Ir2AgB2 (I4/mmm, no. 139), 193Ir Mössbauer resonance / r2SCAN meta-GGA / Mössbauer quadrupole splitting of iridium: 1.94 mm/s / main component V_zz of the EFG tensor at Ir: 12.6 ×10²¹ V/m² / asymmetry parameter of the electric field gradient at Ir: 0.00
crednerite CuMnO2, Mn 2p level, reference: ferromagnetic MnP, in space group 62 / r2SCAN meta-GGA / binding energy below the valence band edge: 639.72 eV / chemical shift of the core level: 1.02 eV / screening contribution to ΔE_B: 1.04 eV
Ni2In-type MnNiGe / r2SCAN with spin–orbit coupling / anisotropy constant K: 0.71 MJ/m³ / E_MCA: 0.17 meV per magnetic atom
gold diantimonide (AuSb2) (Cmcm, no. 63), 197Au Mössbauer resonance / r2SCAN+rVV10 / Mössbauer quadrupole splitting of gold: 1.37 mm/s / main component V_zz of the EFG tensor at Au: 12.6 ×10²¹ V/m² / asymmetry parameter of the electric field gradient at Au: 0.38
BaFe2S3 (Pm) / r2SCAN and PBEsol+U / lattice contribution to the permittivity ε_latt: 9.21 / frequency of the highest polar LO mode: 399 cm-1
CsSnPS4 (Pnma, no. 62) / r2SCAN with spin–orbit coupling / 900 K intrinsic carrier concentration: 7e+14 per cm³
α-Ga2O3 (0001)/NbCo2 interface / r2SCAN meta-GGA / interfacial energy per unit area (γ_int): 0.70 J m-2
Hf2MnPt (P4/mmm) / r2SCAN meta-GGA / main component V_zz of the EFG tensor at Hf: -2.98 ×10²¹ V/m² / asymmetry parameter of the electric field gradient at Hf: 0.97 / magnitude of C_Q(Hf): 243 MHz / highest-frequency Hf NQR line: 46.7 MHz / main component V_zz of the EFG tensor at Mn: -0.14 ×10²¹ V/m²
Pt2InGa (Pmmn) / r2SCAN meta-GGA / main component V_zz of the EFG tensor at Pt: -35.3 ×10²¹ V/m² / asymmetry parameter of the electric field gradient at Pt: 0.06
Ni6ZnIn (P4/mmm) / r2SCAN with spin–orbit coupling / anisotropy constant K: 0.090 MJ/m³ / E_MCA: 0.0088 meV per magnetic atom / anisotropy field: 0.75 T / dimensionless magnetic hardness (κ): 1.12 / theoretical limit of the magnetic energy product (BH)_max: 18 kJ/m³
La2Ag2Al (C2/m, no. 12) / r2SCAN meta-GGA / energy above hull (E_hull): 52 meV atom⁻¹ / N(E_F): 0.91 per eV per atom / unrenormalised electronic heat capacity coefficient: 10.70 mJ/(mol K²)
Mg2Zn3SeS4 (I-4m2, no. 119) / r2SCAN meta-GGA / F_vib including zero-point energy at 298 K: -5 meV atom⁻¹
barium divanadate (Ba2V2O7) (P-1, no. 2), negative charge carriers (e⁻) / r2SCAN with spin–orbit coupling (remark: The electrons are so heavy that they may hop rather than move in bands, which the calculation assumes) / max. power factor/τ (T = 300 K): 3.9 ×10¹⁰ W/(m K² s) / max. power factor/τ (T = 600 K): 4.0 ×10¹⁰ W/(m K² s) / max. power factor/τ (T = 900 K): 3.5 ×10¹⁰ W/(m K² s)
Hf4Pt3Au (Pm, no. 6) / r2SCAN meta-GGA / main component V_zz of the EFG tensor at Au: 34.0 ×10²¹ V/m² / asymmetry parameter of the electric field gradient at Au: 0.04 / magnitude of C_Q(Au): 450 MHz / highest-frequency Au NQR line: 225 MHz
amorphous Sb17Se83 (at.%) / r2SCAN+rVV10 / mean coordination: 2.190 / ΔE_form: -0.019 eV/atom
double perovskite La2NiIrO6 / r2SCAN+U / main component V_zz of the EFG tensor at Ir: -28.0 ×10²¹ V/m² / asymmetry parameter of the electric field gradient at Ir: 0.21 / magnitude of C_Q(Ir): 552 MHz / highest-frequency Ir NQR line: 278 MHz
La3FeAl3Ge2 (P-62m) / r2SCAN with spin–orbit coupling / La orbital moment for magnetization along the c axis: -0.008 μB / Fe orbital moment for magnetization along the c axis: 0.069 μB / orbital moment of Fe for a-axis magnetisation: 0.051 μB
LaCuHf2N4 (Cmcm, no. 63), Nb atom occupying a Hf lattice site (Nb_Hf) / r2SCAN with HSE06 band edges / donor level (1+/0) above E_v: 0.92 eV / donor level (1+/0) below E_c: 0.09 eV
Bi2GeSe4 (R-3m, no. 166) / HSE06 with spin–orbit coupling / intrinsic Seebeck coefficient along the c axis at 300 K: -3 μV/K
skutterudite cobalt triarsenide (Im-3, no. 204), at the r2SCAN geometry / G0W0 and the Wannier-Mott model, for the lowest exciton, which may be dark or indirect (remark: with the binding by the Wannier–Mott model) / computed optical gap: 0.34 eV [observed: band gap 0.18 eV (skutterudite, polycrystal, hot-pressed, resistivity)]
ScAu2Al2 (I4/mmm, no. 139) / r2SCAN meta-GGA / magnitude of C_Q(Au): 265 MHz / highest-frequency Au NQR line: 132 MHz
BiSb3Te6 (R-3m), holes / HSE06 with spin–orbit coupling / max. power factor/τ (T = 900 K): 59 ×10¹⁰ W/(m K² s)
Ba$_2$Y$_2$O$_5$ (C2/m), Mn dopant on an Y site / r2SCAN with HSE06 band edges (remark: further charges may be stable) / double donor level (2+/1+) above E_v: 1.16 eV / double donor level (2+/1+) below E_c: 3.19 eV
Ba2Ge (Pnma) / r2SCAN with spin–orbit coupling (remark: The undoped crystal's own electrons and holes change the coefficient by 10 μV/K or more up to 10¹⁸ per cm³ at 300 K, up to 10¹⁹ at 600 K and up to 10²⁰ at 900 K, and the second set's often at heavier doping and lower temperature too. Those values, of which some even have their sign reversed, hang on the gap, and on giving electrons and holes the same relaxation time. r2SCAN usually makes a gap too narrow. HSE06 gives these bands a gap of 0.33 eV) / intrinsic S at 900 K: -36 μV/K